* La3PO3 [#12]: r2SCAN meta-GGA mean atoms-in-molecules (AIM) charge on La 1.98 e, mean atoms-in-molecules (AIM) charge on P -1.79 e, mean atoms-in-molecules (AIM) charge on O -1.38 e
* Ca2PuO4 [#55]: r2SCAN+U mean atoms-in-molecules (AIM) charge on Ca 1.57 e, mean atoms-in-molecules (AIM) charge on Pu 2.36 e, mean atoms-in-molecules (AIM) charge on O -1.37 e
* CsH2 [#12]: r2SCAN meta-GGA mean atoms-in-molecules (AIM) charge on Cs 0.78 e, mean atoms-in-molecules (AIM) charge on H -0.39 e
* ordered CdSe0.8S0.2 [#156]: r2SCAN+rVV10 mean atoms-in-molecules (AIM) charge on Cd 0.84 e, mean atoms-in-molecules (AIM) charge on Se -0.82 e, mean atoms-in-molecules (AIM) charge on S -0.94 e
* NiAuBi4 [#15]: r2SCAN+rVV10 mean atoms-in-molecules (AIM) charge on Ni -0.26 e, mean atoms-in-molecules (AIM) charge on Au -0.66 e, mean atoms-in-molecules (AIM) charge on Bi 0.23 e
* CaRhAl4 [#51]: r2SCAN meta-GGA mean atoms-in-molecules (AIM) charge on Ca 1.33 e, mean atoms-in-molecules (AIM) charge on Rh -4.60 e, mean atoms-in-molecules (AIM) charge on Al 0.82 e
* RaB4S7 [#31]: r2SCAN meta-GGA mean atoms-in-molecules (AIM) charge on Ra 1.58 e, mean atoms-in-molecules (AIM) charge on B 1.60 e, mean atoms-in-molecules (AIM) charge on S -1.14 e
* Sr2IrCu3Ga4 [P-4m2]: r2SCAN meta-GGA mean atoms-in-molecules (AIM) charge on Sr 1.38 e, mean atoms-in-molecules (AIM) charge on Ir -1.18 e, mean atoms-in-molecules (AIM) charge on Cu -0.45 e, mean atoms-in-molecules (AIM) charge on Ga -0.06 e
* Y3Pd5Si [#74]: r2SCAN meta-GGA mean atoms-in-molecules (AIM) charge on Y 1.74 e, mean atoms-in-molecules (AIM) charge on Pd -1.11 e, mean atoms-in-molecules (AIM) charge on Si 0.32 e
* MgAg4Zn2Ga2 [C2/m]: r2SCAN meta-GGA mean atoms-in-molecules (AIM) charge on Mg 1.58 e, mean atoms-in-molecules (AIM) charge on Ag -0.37 e, mean atoms-in-molecules (AIM) charge on Zn 0.16 e, mean atoms-in-molecules (AIM) charge on Ga -0.21 e
* monazite-type BiPO4 [P21/c]: r2SCAN meta-GGA mean atoms-in-molecules (AIM) charge on Bi 2.18 e, mean atoms-in-molecules (AIM) charge on P 3.86 e, mean atoms-in-molecules (AIM) charge on O -1.51 e
* La3PtIn [#12]: r2SCAN meta-GGA mean atoms-in-molecules (AIM) charge on La 1.18 e, mean atoms-in-molecules (AIM) charge on Pt -1.98 e, mean atoms-in-molecules (AIM) charge on In -1.56 e
* C10H18N8NiO2 [#2]: r2SCAN+rVV10 mean atoms-in-molecules (AIM) charge on Ni 0.95 e, mean atoms-in-molecules (AIM) charge on C 0.47 e, mean atoms-in-molecules (AIM) charge on O -0.55 e, mean atoms-in-molecules (AIM) charge on N -0.75 e, mean atoms-in-molecules (AIM) charge on H 0.08 e
* BaPr2MnS5 [#140]: r2SCAN meta-GGA mean atoms-in-molecules (AIM) charge on Ba 1.54 e, mean atoms-in-molecules (AIM) charge on Pr 1.95 e, mean atoms-in-molecules (AIM) charge on Mn 1.17 e, mean atoms-in-molecules (AIM) charge on S -1.32 e
* Mn3PS8 [#166]: r2SCAN+rVV10 mean atoms-in-molecules (AIM) charge on Mn 1.31 e, mean atoms-in-molecules (AIM) charge on P 1.04 e, mean atoms-in-molecules (AIM) charge on S -0.62 e
* RbCdZrF7 [#63]: r2SCAN meta-GGA mean atoms-in-molecules (AIM) charge on Rb 0.93 e, mean atoms-in-molecules (AIM) charge on Cd 1.55 e, mean atoms-in-molecules (AIM) charge on Zr 2.88 e, mean atoms-in-molecules (AIM) charge on F -0.77 e